Task: estimate the DFT (PBEsol) result for ordered Al<sub>0.25</sub>Ga<sub>0.75</sub>N in P-43m.
Answer: energy of mixing from GaN and AlN in the F-43m structure 1.204 meV/atom

Task: estimate the PW91 result for Al3GaN4 in P-43m (remark: doubtful: it includes the strain energy of another functional's geometry).
Answer: energy of mixing from GaN and AlN in the F-43m structure 1.323 meV/atom